1. MgPt2O6 (space group P-31m): DFT (r2SCAN) unsigned on-site spin magnetic moment (Pt, w/ SOC) 0.23 μB, unsigned on-site spin magnetic moment (O, w/ SOC) 0.19 μB, net spin magnetisation including spin-orbit coupling 1.78 μB per formula unit
2. K3Mg2NpS6 (space group C2/m): DFT (r2SCAN) unsigned on-site spin magnetic moment (Np, w/ SOC) 2.19 μB